Simulation summary

A Ga atom (bonded to 4 O; 3.98 Å from the defect) at interstitial H (charge -1; as H on metal; nearest metals In at 1.8 Å, Zn at 2.0 Å, Zn at 2.4 Å, Zn at 2.5 Å and In at 3.2 Å) in InGaZnO4 in a low-density amorphous state at 5.24 g/cm³ was studied in r²SCAN (remark: not checked against measurements; a learned potential made the glass; usually not the lowest form at this charge; without the cell's charged background, about 0.2 eV higher per unit of positive charge; with the core hole its sign may differ), where its initial-state Ga 1s binding-energy shift (relative to its element's mean in the defect-free film) equals -0.03 eV and its initial-state Ga 1s binding-energy shift (relative to the same atom without the defect) equals -0.22 eV.